tetragonal intermetallic NbIr₂(001) [I4₁/amd], 18.0-Å-thick slab by r2SCAN => theoretical energy gap 0.00 eV